Calculated properties

DFT-PBEsol gives nickel indium nitride (Ni₆In₂N) (Fm3̄m, #225) a bulk modulus B0 of 182 GPa.

DFT-r2SCAN predicts that NbZnLaPbO₆ (R3, #146) (remark: doubtful) has an effective mass of electrons of 1.65 m0.